Computed values

At the MS2 level, Zn2CdMg3Se6 [P3m1] shows a calculated lowest direct band-gap energy E_dir of 1.605 eV.

According to DFT-r2SCAN, Ti8CN7 [Cmmm] has a calculated E_gap of 0.0 eV.

According to DFT-PBEsol, NiSe2 [Pa-3] (+1.5% biaxial strain in the (111) plane) has a DOS near E_F (about ±0.4 eV) of 0.613 states/eV per atom, an energy relative to the unstrained structure of 4.257 meV per atom and a mean biaxial stress (tension positive) of 2.633 GPa.

According to HSE06@PBE, ordered NaCl0.5Br0.5 [P4/mmm] has a calculated lowest direct band-gap energy E_dir of 4.445 eV.